Calculated properties

formula, space group, system, theory, remark, result, measured
BiO5PPb, "P-1, No. 2", -, r²SCAN+rVV10, -, enthalpy of formation -1.97 eV per atom, -
intermetallic RuCo2Ni, "P4/mmm, No. 123", -, r²SCAN+rVV10, -, mean density of states in a window of roughly ±0.4 eV centred on E_F 0.867 states/eV per atom; spin polarisation of the electronic states near the Fermi level -29.09 %; maximum atom-resolved spin moment 2.013 Bohr magnetons, -
B-Ta2O5, C2/c, "(001) surface, 8.1 Å film", HSEsol, -, conduction band minimum below the vacuum level 5.08 eV, Ta2O5 (phase not stated): electron affinity = 3.3 eV
intermetallic KPbBi, "P6_3mc, No. 186", "(10-10) facet, 4.0 Å film", MVS, -, conduction band minimum below the vacuum level 3.74 eV, -
Ag8AlGa3, Cm, -, PET-MAD-S 1.6 (machine-learned potential), -, enthalpy of formation 0.02 eV per atom, -
yttrium bismuth telluride (Y5Bi4Te), "I4/m, No. 87", -, DFT-LDA, doubtful, mean density of states in a window of roughly ±0.4 eV centred on E_F 0.306 states/eV per atom, -
CsFeCl4, Pnma, "neutral Li interstitial, 24-atom cell", r2SCAN meta-GGA, -, maximum host-atom displacement 0.661 Å, -
Rb6HgS4, P63mc, "P substituting for S (8-fold site), 1 in 16", DFT-LDA, -, calculated widest gap in the density of states around E_F 0.905 eV; calculated energy separation between the highest filled and lowest empty states 0.000 eV, -